Computed values

Task: estimate the r²SCAN on HSE06 geometries result for a Si substitutional on Ga next to a Ga vacancy in gallium(III) phosphide (charge +1, spin 3/2, about Cs symmetry, nucleus: P with 4 Ga at 2.36 to 2.37 Å, 3.79 Å from the atom with the most spin) (remark: the ground state is unsure; the isotropic part lacks core polarization).
Answer: isotropic ³¹P hyperfine coupling a 15.7 MHz and axial ³¹P hyperfine coupling b (A∥ = a + 2b) 6.63 MHz

Q: What does a mean-field microkinetic model on rev-vdW-DF2 (worse than guessing on published processes) give for Ir thermal ALD on Ir(211) with Ir(C2H4)2(acac) as precursor and HCOOH as co-reactant (doses: 10 Pa for 2 s then 100 Pa for 10 s, with 5 s purges, acac: acetylacetonate) (remark: this model missed its lab check; every site acts as a step edge in the model; the model has no sink for the precursor's carbon, so any that stays limits growth; self-limited growth, with solid C favoured)?
A: The net Ir growth per cycle (300 °C) is 2.5 atoms/nm².

Task: estimate the TASK result for interstitial H near the a-La2O3/a-HfO2 interface (amorphous La2O3 layer, 0.1 Å away from interface 1, bonded to 1 oxygen when the charge is +1, and to 1 hafnium and 2 lanthanum when it is -1) (remark: one site in one model; a metastable level in HSE06; the H stays a proton, with its electrons on the stack's own atoms; the same calculation in HSE06 missed its lab check).
Answer: transition level above valence band of amorphous La2O3 (+1/0) 3.76 eV and transition level above valence band of amorphous La2O3 (0/-1) 1.58 eV

Q: What does HSE06 ΔSCF on r²SCAN geometries give for Y on Sn's site next to a vacancy of Sn in α-SnO (P4/nmm) (charge -1, atom: O with 2 Sn at 2.12 to 2.25 Å, 1 Y at 2.18 Å and 1 O at 2.62 Å, part of the defect) (remark: such values missed their lab check)?
A: The core-level O 1s binding-energy shift (relative to the perfect crystal) is -0.82 eV.

Q: What does TASK on r²SCAN geometries give for BAs (F-43m) with Si on 1.56% of the B sites (5.7×10²⁰ cm⁻³) (periodic array of neutral dopants, at the undoped r2SCAN lattice, no spin-orbit coupling) (remark: not checked against measurements)?
A: The dopant scattering potential for electrons (rms matrix element times cell volume, between states 0.66 Å⁻¹ apart and 0.01 eV from the band edge) is 30 eV Å³.

Task: estimate the ωB97M-V/SMD//B3LYP-D4 result for the combined attack of HF and H3O⁺ on a SiH3-GeH3 cluster representing SiGe with Si–Ge bond rupture in aqueous medium (3 extra explicit H2O, [preassociated etchant] = 1 M, associative alternative to the lowest-energy path found) (remark: this method missed its lab check; ωB97M-V's barriers for Ge and SiGe are far above those from measured etch rates).
Answer: Gibbs energy barrier at 25 °C (largest rise from the reactants or any minimum reached first) 122.0 kJ/mol

Q: What does TASK give for an N vacancy decorated with 2 H atoms in the interfacial region of Si3N4 on the polar faces of Al0.25Ga0.75N (1.2 Å into amorphous Si3N4 from interface 1 (metal-polar Al0.25Ga0.75N(0001)/Si3N4)) (remark: one site in one model; the same calculation in HSE06 missed its lab check)?
A: The transition level above valence band of Al0.25Ga0.75N (+1/-1) is 3.14 eV.

Task: estimate the HSE06 ΔSCF on r²SCAN+rVV10 geometries result for a Mo atom (in Cl2MoO2; bonded to 2 O and 2 Cl, and to 2 O of the surface) of reacted MoO2Cl2 (split into Cl2MoO (on O) and O (on Si)) on Si(111), with one OH on each top Si atom (coverage 0.87 per nm²) (remark: not checked against measurements; an idealized termination; other products may be lower; less sure, as electrons probably drifted into a level that the hole pulls down; less sure for a transition metal in a compound).
Answer: core-level Mo 3d5/2 binding-energy shift (relative to Mo bonded to 2 O and 2 Cl in gaseous MoO2Cl2) -5.30 eV

Task: estimate the r²SCAN ΔSCF on HSE06 geometries result for a C atom (bonded to 1 H at 1.09 Å and 3 Si at 1.86 to 1.90 Å; bonded to the added H; 2.2 Å into the 4H-SiC from the interface) at a Si vacancy with added 2 H (charge 0; 2.1 Å into the 4H-SiC from the interface) in a stack of SiO2 on 4H-SiC(11-20) (remark: atoms' shifts narrowly missed their lab check; one small model of the interface).
Answer: core-level C 1s binding-energy shift (relative to the same atom without the defect) -0.03 eV

Task: estimate the LAK on r²SCAN geometries result for an In atom (bonded to 5 O; 2.94 Å from the defect) at an O vacancy holding two H (charge 0; as two H on metals; the missing O was bonded to 4 In; nearest metals In at 2.1 Å, In at 2.2 Å, In at 2.4 Å, In at 2.9 Å and In at 3.9 Å) in amorphous In2O3 (remark: such values missed their lab check, which had only other elements; a learned potential made the glass).
Answer: quadrupole coupling C_Q of ¹¹⁵In 255 MHz

Task: estimate the LAK on r²SCAN geometries result for an O atom (bonded to 2 Ga and 1 Zn; to 2 Ga and 2 Zn without the defect; 2.57 Å from the defect) at an O vacancy (charge 0; the missing O was bonded to 1 In, 1 Ga and 2 Zn; nearest metals Zn at 1.6 Å, Zn at 1.6 Å, In at 2.0 Å, Ga at 2.3 Å and Zn at 3.3 Å) in amorphous 2:1:3 indium-gallium-zinc oxide (remark: such values missed their lab check; a learned potential made the glass).
Answer: quadrupole coupling C_Q of ¹⁷O 4.86 MHz

Q: What does r²SCAN ΔSCF on r²SCAN+rVV10 geometries give for a surface O atom (bonded to Ga, and to Hf of the adsorbate; 0.1 Å below the adsorbate-free surface's top heavy atom) beside reacted HfCp(NMe2)3 (turned into C11H25HfN3 (with H2 from the slab, on O)) on hydroxylated β-Ga2O3(010) at a terminal OH coverage of 5.8 nm⁻² and a bridging OH coverage of 5.8 nm⁻² (adsorbed at a surface density of 0.73 × 10¹⁴ per cm²) (remark: its lab check passed, but had no case like this; other products may be lower)?
A: The core-level O 1s binding energy (from the vacuum level of the adsorbate-free surface, calibrated to one measured line) is 535.07 eV, the core-level O 1s binding-energy shift (relative to the substrate's own line) is -0.67 eV, the initial-state part of the O 1s shift (relative to the substrate's own line) is -0.42 eV and the final-state (screening) part of the O 1s shift (relative to the substrate's own line) is -0.25 eV.

Q: What does DFT-r2SCAN give for interstitial N in WC (P-6m2) (most stable site, N takes a site of C and pushes that atom out, N next to 1 C, host C displaced off the lattice sites)?
A: The vibrational energy ħω of N in the fixed host (lowest of three modes) is 88 meV, the vibrational energy ħω of N in the fixed host (middle of three modes) is 88 meV and the vibrational energy ħω of N in the fixed host (highest of three modes) is 155 meV.

Q: What does rev-vdW-DF2 give for the band of the bend of NH bonded to two Si (mixed with the rock of NH2 bonded to Si; the lower in wavenumber of 2 such; one mode per cell) at the reacting site before the step N-MoF5* + NH3 → N-MoF4(NH2)* + HF (earlier: MoF6 binds at N-H and loses F as HF; one surface proton had also moved) on β-phase Si3N4 (0001) surface with areal densities of 6.0 NH2/nm² and 6.0 NH/nm² (1.5 nm² per periodic cell) (remark: such values missed their lab check in r2SCAN+rVV10)?
A: The harmonic wavenumber is 803 cm-1.

Q: What does LAK with a full core hole on r²SCAN geometries give for an O atom (neighbours In at 2.04 Å (which has 5 O), In at 2.09 Å (6 O), In at 2.12 Å (5 O)) in indium zinc oxide (amorphous, 2 In per 1 Zn) (lower-energy rearrangement of defect-free quenched sample 3, with a broadening of 1 eV, photon energies calibrated to the peak measured for ZnO) (remark: such values missed their lab check; a learned potential made the glass)?
A: The onset of the O K-edge absorption (where the cross-section reaches 0.25 Mb) is 531.22 eV, the centroid of the O K-edge absorption (over 528 to 548 eV) is 538.37 eV, the peak energy of the O K-edge absorption (1st of 3 peaks) is 533.8 eV, the peak energy of the O K-edge absorption (2nd of 3 peaks) is 539.2 eV and the peak energy of the O K-edge absorption (3rd of 3 peaks) is 541.7 eV.

Task: estimate the r²SCAN on r²SCAN+rVV10 geometries result for a free-standing (001) film of 6 cation layers cut from polar orthorhombic (Pca21) ZrO2 (polar axis c, 1×2 cell, with 2 × (OH⁻ added on the positive face and H⁺ added on the negative face), doped with 1 Hf for Zr per 53 Å² cell, dopants in the middle layers) (remark: not checked against measurements; sensitive to the arrangement of H; its sign can depend on which middle layer the dopants took).
Answer: change on doping in the vacuum-level step (polarization's positive face minus polarization's negative face) 0.02 eV

Task: estimate the DFT-r2SCAN result for diamond (Fd-3m) with As on 0.781% of the C sites (1.4×10²¹ cm⁻³) (periodic array of neutral dopants, at the undoped r2SCAN lattice, no spin-orbit coupling) (remark: not checked against measurements).
Answer: shift on doping of the lowest level into which the conduction band edge splits -0.204 eV, spectral weight of the lowest level into which the conduction band edge splits 50 %, shift on doping of the second-lowest level into which the conduction band edge splits -0.060 eV and spectral weight of the second-lowest level into which the conduction band edge splits 46 %

Task: estimate the binary-encounter-Bethe (BEB) theory on G0W0 levels//ωB97X-D3(BJ) result for gaseous AlMe2(acac) (name: (acetylacetonato)dimethylaluminium) (remark: not checked against measurements).
Answer: electron-impact ionization rate coefficient (Maxwellian electrons, kT = 2 eV) 5.9e-16 m³/s, electron-impact ionization rate coefficient (Maxwellian electrons, kT = 3 eV) 4.8e-15 m³/s, electron-impact ionization rate coefficient (Maxwellian electrons, kT = 5 eV) 3.2e-14 m³/s and electron-impact ionization rate coefficient (Maxwellian electrons, kT = 10 eV) 1.7e-13 m³/s

Task: estimate the B3LYP-D4/C-PCM result for TS3 for Ge–Si bond cleavage in Ge(SiH3)(OH)2-SiH3 (SiGe cluster model) by aqueous HF2⁻ (6 further explicit waters, etchant at 1 mol/L, associative path; at this point: 2 H transfers).
Answer: Ge-Si distance (bond to the leaving group) 5.744 Å and magnitude of the imaginary frequency 692 cm-1

Task: estimate the harmonic transition-state theory on rev-vdW-DF2 result for the reaction Al(C2H5)2(Cp)* → Al(C2H5)(Cp)* + C2H5* on Al/Cu-terminated η2-CuAl(001) (axes b < c < a) (remark: this method missed its lab check on barriers).
Answer: log10 of the backward rate constant in s⁻¹ (300 °C, per site at unit coverages) 8.8 and log10 of the reaction probability per collision from the gas (300 °C) 0.0

Task: estimate the r²SCAN ΔSCF on r²SCAN+rVV10 geometries result for a surface Al atom (bonded to 3 N, and to Cl of the adsorbate; 1.8 Å below the adsorbate-free surface's top heavy atom) beside intact adsorbed AlMe2Cl on AlN(0001), with three F for every four top Al atoms (coverage 1.00 per nm²) (remark: its lab check passed, but had no case like this; the slab has an unscreened polarization field; the slab's own field lowers the top's lines by roughly 0.55 eV against the substrate's; at best metastable, as a reacted form is lower; a bond of the surface opens).
Answer: core-level Al 2p3/2 binding-energy shift (relative to the substrate's own line) 0.34 eV and initial-state part of the Al 2p3/2 shift (relative to the substrate's own line) 0.23 eV

Task: estimate the rev-vdW-DF2 result for the elementary step NH3(ads) + F(ads) → NH2(ads) + HF(ads) on D023-ZrAl3(110) (Al termination).
Answer: N-H distance in the transition state (breaking bond) 1.60 Å, H-F distance in the transition state (forming bond) 0.99 Å, magnitude of the transition state's imaginary frequency (rigid slab) 180 cm-1, net Bader charge on the adsorbate in the transition state -0.92 e and zero-point correction to the forward barrier -0.07 eV

Task: estimate the LAK on r²SCAN geometries result for an H atom (of a hydroxyl; nearest O at 0.991 and 1.68 Å; its O has Ga at 2.02 Å (which has 5 O), Ga at 2.15 Å (5 O), In at 2.32 Å (6 O)) at interstitial H (charge +1; as a hydroxyl; nearest metals Ga at 2.5 Å, Ga at 2.6 Å, In at 2.8 Å, Ga at 2.8 Å and Ga at 2.8 Å) in indium gallium oxide (amorphous, 1 In per 5 Ga) (remark: such values missed their lab check, which had only other elements; a learned potential made the glass; includes a lasting rearrangement of the glass).
Answer: quadrupole coupling C_Q of ²H 0.213 MHz and field-gradient asymmetry η 0.05

Q: What does ωB97M-V/C-PCM//B3LYP-D4 give for the ZrF3-NHZr(OH)3 + HF2⁻ reaction in water (Zr–N cleavage, cluster model of an oxidized Zr nitride surface) (1 M etchant, 3 more waters treated explicitly, bond from the metal to the incoming group forms first) (remark: this method missed its lab check; includes the metal's uptake of water; the metal may hold too few waters; forms with a further bridge, which can be much lower, were left out)?
A: The Gibbs energy of the second transition state relative to the separated reactants (Zr-F forms, 25 °C) is -240.6 kJ/mol and the Gibbs energy of the third transition state relative to the separated reactants (Zr-N breaks, 25 °C) is -238.4 kJ/mol.